First-principles data

Na$_3$HfNbSi$_3$O$_{12}$(10$\bar{1}$) (space group #9)
functional: r2SCAN+rVV10
surface energy per unit area: 1.24 J m-2

CaTm$_2$O$_4$ (space group #63)
functional: r2SCAN
density: 7.80 g cm⁻³
formation energy with respect to competing phases: 56 meV/atom